formula  symmetry  method  remark  result  experimental value
Bi1 Nd5 Pt2  I4/mcm  r²SCAN  4f moments left out  max. atomic moment 0.02 μ_B; magnetic polarization J 0.02 T; abs(P(EF)) 3 %  -
Bi2 Co1 Tm6  P-62m  r²SCAN  4f moments left out  max. atomic moment 1.18 μ_B; magnetic polarization J 0.15 T; abs(P(EF)) 45 %; energy advantage of parallel spin alignment over the best alternative arrangement 72 meV per magnetic atom  -
Co3 Fe2 Ga1  P-3m1  r²SCAN  -  max. atomic moment 3.04 μ_B; magnetic polarization J 1.71 T; abs(P(EF)) 68 %; energy advantage of parallel spin alignment over the best alternative arrangement 107 meV per magnetic atom  -
VAs  F-43m  r²SCAN+rVV10  -  max. atomic moment 1.90 μ_B; magnetic polarization J 0.51 T; abs(P(EF)) 100 %; energy advantage of parallel spin alignment over the best alternative arrangement 150.9 meV per magnetic atom  -
FeCo6Al5  Cmmm  r²SCAN  -  max. atomic moment 3.02 μ_B; magnetic polarization J 0.00 T; abs(P(EF)) 0.00 %; energy advantage of parallel spin alignment over the best alternative arrangement -14 meV per magnetic atom  -
MnNiRhSn  F-43m  r²SCAN  -  max. atomic moment 3.97 μ_B; magnetic polarization J 0.99 T; abs(P(EF)) 56 %; energy advantage of parallel spin alignment over the best alternative arrangement 39 meV per magnetic atom  MnNiRhSn (L2_1 Heusler, Fm-3m): saturation moment per atom = 1.01 μB
Cr7 O48 Sb8 Sc1 Sr16  I4/m  r²SCAN+U  -  max. atomic moment 2.44 μ_B; magnetic polarization J 0.04 T; energy advantage of parallel spin alignment over the best alternative arrangement -3 meV per magnetic atom  -
Ca8 Ge7 Mo1 O24  P-1  r²SCANh  the magnetic order is undecided  max. atomic moment 1.03 μ_B; magnetic polarization J 0.06 T; energy advantage of parallel spin alignment over the best alternative arrangement 0.0 meV per magnetic atom  -
Fe1 Nd1 Ru1  Imma  r²SCAN+rVV10  4f moments left out; the magnetic order is undecided  max. atomic moment 2.88 μ_B; magnetic polarization J 0.62 T; abs(P(EF)) 31 %; energy advantage of parallel spin alignment over the best alternative arrangement 3 meV per magnetic atom  -
Ag16 Ge8 Hg7 O32 Pd1  P1  r²SCAN  -  max. atomic moment 0.06 μ_B; magnetic polarization J 0.00 T; energy advantage of parallel spin alignment over the best alternative arrangement 3 meV per magnetic atom  -
Bi24 Ru1 S48 Sb7  P1  r²SCAN+rVV10  the magnetic order is undecided  max. atomic moment 0.55 μ_B; magnetic polarization J 0.01 T; energy advantage of parallel spin alignment over the best alternative arrangement 0.0 meV per magnetic atom  -
CrPd6Te2  I4mm  r²SCAN  -  max. atomic moment 3.44 μ_B; magnetic polarization J 0.00 T; abs(P(EF)) 0.00 %; energy advantage of parallel spin alignment over the best alternative arrangement -70 meV per magnetic atom  -
Mn1 O8 Ta2 Zn2  C2/c  r²SCAN+U  -  max. atomic moment 4.24 μ_B; magnetic polarization J 0.00 T; energy advantage of parallel spin alignment over the best alternative arrangement -5 meV per magnetic atom  -
Co3 Ge2 Mn1  P-3m1  r²SCAN  -  max. atomic moment 3.29 μ_B; magnetic polarization J 1.01 T; abs(P(EF)) 57 %; energy advantage of parallel spin alignment over the best alternative arrangement 58 meV per magnetic atom  -
Gd1 Ni1 Zn1  Pnma  r²SCAN  the magnetic order is undecided  max. atomic moment 7.09 μ_B; magnetic polarization J 0.00 T; abs(P(EF)) 0.00 %; energy advantage of parallel spin alignment over the best alternative arrangement -2 meV per magnetic atom  -
τ-Ta2Co21B6  -  r²SCAN  -  max. atomic moment 2.11 μ_B; magnetic polarization J 1.02 T; abs(P(EF)) 38 %; energy advantage of parallel spin alignment over the best alternative arrangement 18 meV per magnetic atom  -
Al1 Co1 Fe2  Immm  r²SCAN  -  max. atomic moment 2.70 μ_B; magnetic polarization J 1.58 T; abs(P(EF)) 39 %; energy advantage of parallel spin alignment over the best alternative arrangement 96 meV per magnetic atom  -
LiSr7W16O48  P1  r²SCAN+U  -  max. atomic moment 0.46 μ_B; magnetic polarization J 0.17 T; energy advantage of parallel spin alignment over the best alternative arrangement 4 meV per magnetic atom  -
Ag1 F6 K3  P2_1/c  r²SCAN  the magnetic order is undecided  max. atomic moment 0.96 μ_B; magnetic polarization J 0.13 T; energy advantage of parallel spin alignment over the best alternative arrangement -1 meV per magnetic atom  -
C1 La1 Mn1  P4/nmm  r²SCAN+rVV10  the magnetic order is undecided  max. atomic moment 1.78 μ_B; magnetic polarization J 0.39 T; abs(P(EF)) 28 %; energy advantage of parallel spin alignment over the best alternative arrangement 3 meV per magnetic atom  -
C1 Co1 Y1  P4_2/mmc  r²SCAN+rVV10  -  max. atomic moment 1.33 μ_B; magnetic polarization J 0.00 T; abs(P(EF)) 0.00 %; energy advantage of parallel spin alignment over the best alternative arrangement -68 meV per magnetic atom  -
Fe8 Ga1  I4/mmm  r²SCAN  -  max. atomic moment 2.78 μ_B; magnetic polarization J 2.26 T; abs(P(EF)) 40 %; energy advantage of parallel spin alignment over the best alternative arrangement 218 meV per magnetic atom  -
GdTe3  Cmcm  r²SCAN  -  max. atomic moment 7.07 μ_B; magnetic polarization J 0.00 T; abs(P(EF)) 0.00 %  -
Gd3 In1 O36 Ta12  Cm  r²SCAN  the magnetic order is undecided  max. atomic moment 6.88 μ_B; magnetic polarization J 0.13 T; energy advantage of parallel spin alignment over the best alternative arrangement 0.0 meV per magnetic atom  -